First-principles data

- K2MgGeI6 (R3): r2SCAN+rVV10 theoretical band gap 2.4 eV
- LiCuIn2S4 (I-4): hybrid DFT (HSE06) theoretical band gap 2.1 eV
- Rb3Sb2Cl9 (P-3m1): r2SCAN+rVV10 theoretical band gap 2.4 eV
- lithium trifluoroberyllate (Fmmm): hybrid DFT (HSE06) theoretical band gap 9.8 eV
- Rb6(TeO3)TeF2 (P3m1): hybrid DFT (HSE06) theoretical band gap 3.0 eV
- potassium aluminium tungstate (P-3m1): hybrid DFT (HSE06) theoretical band gap 6.3 eV
- rubidium cadmium trifluoride (I4/mcm): hybrid DFT (HSE06) theoretical band gap 5.3 eV
- Mg2OsH6 (R-3): hybrid DFT (HSE06) theoretical band gap 4.7 eV
- HgZnCr2O8 (Pm): r2SCAN+rVV10 theoretical band gap 2.1 eV
- La2CeO5 (R-3m): hybrid DFT (HSE06) theoretical band gap 3.6 eV
- BaCu2Sn2 (I4/mmm): DFT (r2SCAN) theoretical band gap 0.0 eV
- Y2CdH2 (I4/mmm): DFT-PBEsol theoretical band gap 0.0 eV
- Sr2LaSbO6 (P21/c): hybrid DFT (HSE06) theoretical band gap 5.5 eV
- KInO2 (R-3m): optB86b-vdW theoretical band gap 2.2 eV
- Ba2MgCdTe4 (Pmc21): DFT (r2SCAN) theoretical band gap 1.7 eV
- Zr2H2O3 (R-3m): hybrid DFT (HSE06) theoretical band gap 4.0 eV
- disodium sulfide (R3m), start: r²SCAN: GW (G0W0 from r2SCAN) theoretical band gap 4.4 eV
- AgLaO2 (R-3m): DFT (r2SCAN) theoretical band gap 3.3 eV
- Li2TiWO6 (Pc): hybrid DFT (HSE06) theoretical band gap 4.2 eV
- Sr2Ca2Pd (P4/mmm): DFT (r2SCAN) theoretical band gap 0.0 eV
- BaCaF8 (P2/m): hybrid DFT (HSE06) theoretical band gap 3.4 eV
- SnBO2F (C2): hybrid DFT (HSE06) theoretical band gap 3.9 eV
- zinc-blende ZnTe: hybrid DFT (HSE06) theoretical band gap 2.2 eV [experimental value: band gap 2.26 eV (298 K)]
- K2CdSiTe4 (I-42m): hybrid DFT (HSE06) theoretical band gap 1.7 eV